According to r2SCAN+rVV10, C11H9F2NO3 (P2_1) has a bulk elastic modulus of 14 GPa.